First-principles data

compound & symmetry & system & expt. & functional & remark & result \\
\hline
tetragonal MgIn4Ga4 & #139 & - & - & DFT-r2SCAN & doubtful & N(E) within ~0.2 eV of EF 0.362 states/eV per atom \\
cubic TaRhCuGa & #216 & - & - & DFT-HSE06 & - & calculated largest Eg near the Fermi energy 0.409 eV; calculated gap between the highest occupied and lowest unoccupied levels 0.409 eV \\
monoclinic Fe5Co4Ge(100) surface & #12 & 11.5 Å thick layer & - & PBEsol+DMFT & - & largest local d moment surviving at long times in the paramagnet 2.753 μB; highest instantaneous on-site magnetic moment of the d electrons 2.901 μB \\
monoclinic ordered In0.4Al0.6P0.8Sb0.2(010) surface & #8 & 4.1 Å thick layer & - & DFT-r2SCAN & - & E_vac − E_CBM 3.54 eV \\
monoclinic ordered AgAlS1.5Te0.5 & #5 & - & - & PET-MAD-S 1.6 (machine-learned potential) & - & average volume per atom 23.3 Å³/atom \\
SiO2 & C2/c & Br substituting for O (site 1 of 3), 8.33% Br & undoped SiO2 (quartz, P3121): band gap 9.0 eV (approximate) & HISS & doubtful & calculated largest Eg near the Fermi energy 3.214 eV \\
Sr2Pd4P3 & I-4m2 & (100) surface, 4.2 Å film & - & HISS & - & N(E) within ~0.2 eV of EF 0.314 states/eV per atom \\
La5Tl3 & C2/c & neutral Tl interstitial, 32-atom cell, Tl-rich & - & TM & doubtful: it includes the strain energy of another functional's geometry & defect formation energy 1.06 eV \\